Computed values

[r²SCAN+rVV10] clean Si(100)-p(2×2) with buckled dimers, etch step (*Si)2(*SiBr)SiBr → the surface without it + SiBr2(g) (SiBr2 leaving, with its neighbour's Br; once the site has reacted with 1 Br2), surface area of 1.18 nm² per cell (remark: this method missed its lab check on barriers; a higher saddle may lie on the way; for the first to leave a perfect terrace; it's only for a move to another site; the saddle covers only part of the step; the saddle may be that of another motion): barrier height = 3.14 eV, transition-state energy relative to the adsorbed products = 0.45 eV, overall barrier height with desorption, max(E_j − E_i) for state j after state i = 5.48 eV
[ωB97M-V//r²SCAN+rVV10] a-SiO2 with a surface OH coverage of 4.1 per nm², reaction OH* + APTES → C9H22NO3Si* + H2O (APTES = (3-aminopropyl)triethoxysilane), A = 1.45 nm² per cell (remark: r2SCAN+rVV10 missed its lab check on barriers; a lower path may exist; one patch of a glass that a learned potential made; the slab has a lower form): surface reaction barrier starting from the adsorbed state = 1.66 eV, apparent barrier (transition state vs. separated reactants) = -0.10 eV
[rev-vdW-DF2//r²SCAN+rVV10] otherwise clean Si(001)-2×1 with one Ge atom at the nearest like top-layer site not bonded to the site, reaction SiH2* → SiH* + H* (decomposition of an adsorbed fragment; the group's H moves to a surface Si atom that is two bonds from its site) bridging the two atoms of one dimer (Si and Si), A = 2.36 nm² per surface cell (remark: r2SCAN+rVV10 missed its lab check on barriers; the path was followed in a higher electronic state): forward activation energy = 1.01 eV, barrier for the reverse reaction = 0.84 eV
[ωB97M-V//r²SCAN+rVV10] beta-Si3N4 (0001) surface, 6.0 NH2/nm² + 6.0 NH/nm², reaction N-H* + Ta(NtBu)(NEt2)3 → N-Ta(NtBu)(NEt2)2* + HNEt2 (first ligand exchange), A = 1.50 nm² per surface cell (remark: r2SCAN+rVV10 missed its lab check on barriers): barrier height referenced to the adsorbed state = 1.43 eV, apparent activation energy (TS relative to the separated reactants) = 0.31 eV, energy barrier of the reverse surface reaction, from adsorbed products = 0.71 eV
[rev-vdW-DF2//r²SCAN+rVV10] adsorbate-free TiN(100), reaction BH3 → BH2* + H* (dissociative adsorption), A = 1.16 nm² per surface cell (remark: r2SCAN+rVV10 missed its lab check on barriers): barrier height referenced to the adsorbed state = 1.52 eV, apparent activation energy (TS relative to the separated reactants) = -0.83 eV, barrier for the reverse reaction = 0.34 eV
[r²SCAN+rVV10] a-HfO2 with a surface OH coverage of 6.7 per nm², reaction C6H11O* + H* → C6H12O at a full inhibitor layer of 3-hexyne (bound by hexyne + H* → C6H11*; 2.5 per nm²), A = 1.19 nm² per cell (remark: this method missed its lab check on layers' densities and losses; one patch of a glass that a learned potential made): barrier height = 0.61 eV, reaction energy before product desorption = 0.42 eV, reaction energy with products at infinite separation = 1.71 eV, by-product desorption energy = 1.30 eV
[HSE06-D3(BJ)//r²SCAN+rVV10] clean Si(001)-2×1, strained by +3.0% in its plane, reaction C (adatom) + Si (top layer) → C (top layer) + Si (adatom) (an adatom's exchange into the top layer), 2.51 nm² cell (remark: not checked against measurements; a bare dimer is flat rather than buckled in some state; on this stretched face a flat dimer may be lower): forward activation energy = 0.95 eV, barrier for the reverse reaction = 1.30 eV
[RPBE//r²SCAN+rVV10] bare Ru(0001) slab, reaction C2H5S* → C2H5* + S* at a full inhibitor layer of ethanethiol (bound by EtSH → C2H5S* + ½ H2; 6.3 per nm²), A = 1.57 nm² per cell (remark: r2SCAN+rVV10 missed its lab check on layers' densities and losses; its electronic state is in doubt): barrier height = 0.95 eV
[HSE06-D3(BJ)//r²SCAN+rVV10] AlN(0001), with NH2 on three in four of the top Al atoms and NH3 on the rest, reaction N-H* + MoO2(acac)2 → N-MoO(OH)(acac)2* (MoO2(acac)2 = bis(acetylacetonato)dioxomolybdenum), 1.00 nm² cell (remark: r2SCAN+rVV10 missed its lab check on barriers; a higher saddle may lie on the way; crowded by its periodic images; other bonds change too; the polar slab has an unscreened field): surface reaction barrier starting from the adsorbed state = 1.24 eV, apparent barrier (transition state vs. separated reactants) = 0.15 eV